Computed values

Task: estimate the PBEsol + spin-orbit coupling result for D022 TaNi3 (I4/mmm, tetragonal).
Answer: plasma energy ħω_p along a 4.5 eV and c-axis plasma frequency 3.8 eV

Task: estimate the r2SCAN result for hexagonal ScRuSi.
Answer: ħω_p 2.4 eV, rms Fermi velocity √⟨v_F²⟩ 0.43 ×10⁶ m/s, N_↑(EF) + N_↓(EF) 0.19 per eV per atom, electron-phonon coupling parameter λep 0.35, electron-phonon coupling parameter for transport 0.50 and phonon energy at which the cumulative transport electron-phonon coupling reaches half its total 26 meV